First-principles data

compound, symmetry, case, functional, electron affinity [eV]
Ag2BInS4, #82, "(101)-oriented surface, S-terminated, with B, S and In beneath, from the bulk band edges", HSE06 hybrid DFT, 4.30